compound  case  functional  remark  result
the reaction SiHN(C(CH3)(NCH3))(CH3)* → SiN(C(CH3)(NCH3))(CH3)* + H* on Si-terminated NiSi2(111)  -  RPBE//rev-vdW-DF2  -  transition-state energy relative to the adsorbed reactant 0.23 eV
dissociation of adsorbed MoO2Cl2 into adsorbed MoOCl2 and O on O-precovered Mo(321) (10.8 O atoms per nm²)  surface cell area 1.11 nm²  r2SCAN+rVV10//rev-vdW-DF2  the same calculation in rev-vdW-DF2 missed its lab check on clean surfaces' barriers; the layer rearranges into a higher form than its reference, and a lower one may exist; an adsorbed state may be short-lived; the barrier may be far too high, as the path may not begin at the reactant's lowest pose; the saddle has no imaginary mode on a rigid slab; an earlier saddle may be higher  transition-state energy relative to the adsorbed reactant 0.81 eV
loss of one H atom from adsorbed CH2N to the surface, forming HCN* and H*, on Si-terminated Mo5Si3(110)  -  RPBE//rev-vdW-DF2  the barrier may be too low, as DFT didn't follow the whole path  transition-state energy relative to the adsorbed reactant 1.15 eV
reaction Ru(dmbd)(CO)3* → Ru(dmbd)(CO)2* + CO* on Ru(0001) precovered with 1.3 dmbd per nm²  1.59 nm² cell, dmbd: 2,3-dimethylbutadiene  rev-vdW-DF2  this method missed its lab check on clean surfaces' barriers; a ligand is bound by another atom than usual  transition-state energy relative to the adsorbed reactant 0.17 eV
the reaction SiHCl3* → SiHCl2* + Cl* on W(110)  -  RPBE//rev-vdW-DF2  it probably has a faster way to split; the saddle is mainly another motion than the bond's breaking; the reactant is unbound in this method, so this means little  transition-state energy relative to the adsorbed reactant 0.13 eV
C2H2* → CHC* + H* on Pt(111)  -  RPBE//rev-vdW-DF2  -  transition-state energy relative to the adsorbed reactant 1.39 eV; transition-state energy referenced to the vapor-phase reactant -0.52 eV
surface reaction CHCHO_ads → HCO_ads + CH_ads over Ni(111)  -  rev-vdW-DF2  this method missed its lab check  transition-state energy relative to the adsorbed reactant 0.77 eV
loss of one H atom from adsorbed AlH(CH3) to the surface, forming Al(CH3)* and H*, on Al-terminated Al3Ti(110)  -  optB88-vdW//rev-vdW-DF2  the same calculation in rev-vdW-DF2 missed its lab check  transition-state energy relative to the adsorbed reactant 0.35 eV
decomposition of CH2NH* to CHNH* and H* on the Sc/Si-terminated (010) surface of ScSi indexed with c < a < b  -  r2SCAN+rVV10//rev-vdW-DF2  the same calculation in rev-vdW-DF2 missed its lab check  transition-state energy relative to the adsorbed reactant 0.80 eV; transition-state energy referenced to the vapor-phase reactant -1.08 eV
reaction ring-C6* → chain-C6* on Si-terminated C54-TiSi2(111)  chain-C6: a chain of bare carbon atoms, ring-C6: a ring of bare carbon atoms  rev-vdW-DF2  this method missed its lab check; the surface itself rearranges  transition-state energy relative to the adsorbed reactant 1.08 eV
ring cleavage of surface-bound cyclo[C(O)CCCHCHCHCHCH] to give the open-chain species CCCHCHCHCHCHCO* on Cu(111)  -  RPBE//rev-vdW-DF2  a lower path, on which other bonds change too, may exist  transition-state energy relative to the adsorbed reactant 1.74 eV
reaction (Cp)* → cyclo[CCHCHCHCH]* + H* on Al/Ni-terminated NiAl(110) precovered with 12.8 Al per nm²  surface cell area 0.94 nm²  RPBE//rev-vdW-DF2  the surface itself rearranges  transition-state energy relative to the adsorbed reactant 1.93 eV
AlHF(ads) → AlF(ads) + H(ads) on CoAl(110) with mixed Al/Co termination  -  r2SCAN+rVV10//rev-vdW-DF2  the same calculation in rev-vdW-DF2 missed its lab check; the slab's lower magnetic state isn't used  transition-state energy relative to the adsorbed reactant 0.02 eV
reaction Si(CH3)(OC(CH3)(CHC(CH3)(O)))* → acac* + SiCH3* on Co(0001)  acac: acetylacetonate  rev-vdW-DF2  this method missed its lab check  transition-state energy relative to the adsorbed reactant 0.58 eV
the reaction C2H2* → 2 CH* on Si-terminated tetragonal MoSi2(112)  -  r2SCAN+rVV10//rev-vdW-DF2  the same calculation in rev-vdW-DF2 missed its lab check; the surface itself rearranges  transition-state energy relative to the adsorbed reactant 1.20 eV; transition-state energy referenced to the vapor-phase reactant -1.39 eV
loss of one H atom from adsorbed SiHF2 to the surface, forming SiF2* and H*, on Si-terminated CoSi2(111)  -  rev-vdW-DF2  this method missed its lab check  transition-state energy relative to the adsorbed reactant 0.33 eV